Simulation summary

Calculations on TiCuGe (P-62m) (constrained to the TiPdGe lattice) with DFT-HSE06 yield a calculated band gap E_g of 0.00 eV.